Simulation summary

Q: What does ωB97M-V/C-PCM//B3LYP-D4 give for the formation of HF and Si(NH2)(OSiH3)3 from SiF(OSiH3)3 and NH3 in aqueous solution (undissociated molecules at 1 mol/L in pure water, no explicit solvent) (remark: checked against only a few measurements)?
A: The free-energy change ΔG from reactants to products at 25 °C is 80.8 kJ mol⁻¹.

Task: estimate the ωB97M-V/C-PCM//B3LYP-D4 result for the formation of SiF(OH)(SiH3)(OSiH3) and SiH4 from HF and Si(OH)(SiH3)2(OSiH3) in aqueous solution (undissociated molecules at 1 mol/L in pure water, no explicit solvent) (remark: checked against only a few measurements).
Answer: free-energy change ΔG from reactants to products at 25 °C -165.1 kJ mol⁻¹

Task: estimate the ωB97M-V/SMD//B3LYP-D4 result for the formation of SiH3(OH) and GeF(OH)3 from HF and Ge(OH)3(OSiH3) in aqueous solution (undissociated molecules at 1 mol/L in pure water, no explicit solvent) (remark: checked against only a few measurements; the continuum hydrates HF too weakly).
Answer: free-energy change ΔG from reactants to products at 25 °C -21.6 kJ mol⁻¹ and reaction energy (electronic, no ZPE or thermal corrections) -16.5 kJ mol⁻¹

Task: estimate the LC-ωPBE-D3(BJ)/SMD//B3LYP-D4 result for the solution-phase reaction HF + Al(OH)2(NHAl(OH)2(H2O))(H2O) → Al(OH)2(NH2)(H2O) + AlF(OH)2(H2O) (H2O solvent) (undissociated molecules at 1 mol/L in pure water, no explicit solvent) (remark: checked against only a few measurements; the continuum hydrates HF too weakly).
Answer: free-energy change ΔG from reactants to products at 25 °C -86.6 kJ mol⁻¹

Task: estimate the ωB97M-V/SMD//B3LYP-D4 result for the formation of InCl3(H2O) and SbH3 from HCl and InCl2(SbH2)(H2O) in aqueous solution (undissociated molecules at 1 mol/L in pure water, no explicit solvent) (remark: checked against only a few measurements).
Answer: free-energy change ΔG from reactants to products at 25 °C -15.7 kJ mol⁻¹ and reaction energy (electronic, no ZPE or thermal corrections) -10.2 kJ mol⁻¹

Task: estimate the r2SCAN-D4/SMD//B3LYP-D4 result for HCl + SiF3(N(SiH3)2) → SiF3Cl + SiH3(NHSiH3) (in water) (undissociated molecules at 1 mol/L in pure water, no explicit solvent) (remark: checked against only a few measurements).
Answer: free-energy change ΔG from reactants to products at 25 °C -10.4 kJ mol⁻¹

Task: estimate the PBE0-D3(BJ)/SMD//B3LYP-D4 result for the aqueous reaction HF + Si(OH)(OSiH3)2(NHSiH3) → SiH3(NH2) + SiF(OH)(OSiH3)2 (undissociated molecules at 1 mol/L in pure water, no explicit solvent) (remark: checked against only a few measurements; the continuum hydrates HF too weakly).
Answer: free-energy change ΔG from reactants to products at 25 °C -62.2 kJ mol⁻¹

Q: What does ωB97M-V/C-PCM//B3LYP-D4 give for the formation of H2O and GeH3(OOH) from H2O2 and GeH3(OH) in aqueous solution (undissociated molecules at 1 mol/L in pure water, no explicit solvent) (remark: checked against only a few measurements)?
A: The free-energy change ΔG from reactants to products at 25 °C is 7.1 kJ mol⁻¹.